Simulation summary

| Compound | System | Method | Remark | Initial-state indium 1s core-electron binding energy minus its mean value in the film without defects [eV] | Initial-state In 1s core-level binding energy shift relative to the same atom in the defect-free structure [eV] |
|---|---|---|---|---|---|
| amorphous InGaZnO4 (cooled at 270 K/ps) | In atom (with a share of the trapped electrons; neighbours O at 2.05, 2.21, 2.23, 2.26 and 2.39 Å; nearest metal In at 2.83 Å; 3.67 Å from the defect) at interstitial H (charge -1; as a hydroxyl; nearest metals Ga at 2.5 Å, In at 2.7 Å, Zn at 3.0 Å, In at 3.4 Å and In at 3.5 Å) | r²SCAN | not checked against measurements; a learned potential made the glass; it may ionize in a larger cell; metals trap two of the electrons, and in HSE06 such forms are almost never as stable as charge +1; without the cell's charged background, about 0.2 eV higher per unit of positive charge; with the core hole its sign may differ | -0.14 | -0.10 |